thiospinel CuTi2S4, (111) facet, terminated by a half-occupied layer of Ti over Cu
functional: r2SCAN
surface formation energy: 0.81 J/m^2

half-Heusler ZrNiBi, (100) facet, terminated by a half-occupied layer of Ni over ZrBi
functional: r2SCAN
surface formation energy: 1.02 J/m^2

CsSmMnSe3 (Cmcm), (010) surface, ending in Cs over 2 Se
functional: r2SCAN+rVV10
surface formation energy: 0.37 J/m^2

In5S8 (F-43m), (100) facet, terminated by 2 S over In2S2
functional: r2SCAN
surface formation energy: 0.14 J/m^2

TaNb2C3 (C2/m), (131) facet, terminated by TaNb2C3 over TaNb2C3
functional: r2SCAN
surface formation energy: 1.61 J/m^2

Zr5Sn3Si (P63/mcm), (10-10) surface, ending in Sn over Zr
functional: r2SCAN
surface formation energy: 1.48 J/m^2

Pt3Ge (I4/mcm), (110) facet, terminated by a half-occupied layer of Pt over Pt
functional: r2SCAN
surface formation energy: 1.71 J/m^2

Sc5NiZn4 (P4/mmm), (105) surface, ending in Sc5NiZn4 over Sc5NiZn4
functional: r2SCAN
surface formation energy: 1.42 J/m^2

Ba2H3Br (P-3m1), (10-11) facet, terminated by a half-occupied layer of H over H and Ba
functional: r2SCAN
surface formation energy: 0.35 J/m^2

La3GaO6 (Cmc2_1), (010) facet, terminated by 2 O over O
functional: r2SCAN
surface formation energy: 1.32 J/m^2

α-V3S, (110) facet, terminated by V over 2 V
functional: r2SCAN
surface formation energy: 1.75 J/m^2

BaC2 (C2/c), (10-1) facet, terminated by C over Ba
functional: r2SCAN
surface formation energy: 0.34 J/m^2

Sr2ZnAsP (Cmc2_1), (010) facet, terminated by Sr over P
functional: r2SCAN+rVV10
surface formation energy: 0.98 J/m^2

TlFe2S3 (P2_1/m), (100) facet, terminated by S over Tl
functional: r2SCAN
surface formation energy: 0.10 J/m^2

ScGa(BO3)2 (R-3), (10-14) facet, terminated by O over O and ScGaB2O2
functional: r2SCAN
surface formation energy: 0.92 J/m^2

Hf2ZrAl (P4/mmm), (101) surface, ending in half a plane of HfAl over HfZr
functional: r2SCAN
surface formation energy: 2.07 J/m^2

Y3Pd (Pnma), (100) facet, terminated by Y over Pd
functional: r2SCAN
surface formation energy: 1.13 J/m^2

YbCoC2 (Amm2), (100) facet, terminated by a half-occupied layer of Yb over CoC2
functional: r2SCAN
surface formation energy: 1.76 J/m^2

y-Y2Si2O7, (12-1) facet, terminated by 2 O over 2 O and O
functional: r2SCAN
surface formation energy: 1.08 J/m^2

CeErS3 (P2_1/m), (10-1) facet, terminated by S (out of CeS) over S, Er, Ce (out of CeS) and ErS2
functional: r2SCAN
surface formation energy: 0.88 J/m^2

Ti4TaC4 (I4/m), (101) facet, terminated by Ti over C and Ti
functional: r2SCAN
surface formation energy: 2.75 J/m^2

Bi6IrO12 (R-3), (11-20) surface, ending in Bi over O and BiO
functional: r2SCAN
surface formation energy: 0.30 J/m^2

BaMn2Ge2 (I4/mmm), (101) facet, terminated by a half-occupied layer of Ba over Mn
functional: r2SCAN
surface formation energy: 1.05 J/m^2

Ti2OF5 (I4/mmm), (101) facet, terminated by a half-occupied layer of F over Ti
functional: r2SCAN
surface formation energy: 0.65 J/m^2